Computed values

[r²SCAN] V (bcc)/Ir (fcc) heterojunction with (110)/(111) interface planes, bottom → top, 15:14 surface cells, ε_max = 1.8%, close-packed rows ∥ (remark: an idealized interface): interlayer spacing (between the lower V and the upper Ir) = 2.13 Å, shortest V-Ir distance (between the lower V and the upper Ir) = 2.49 Å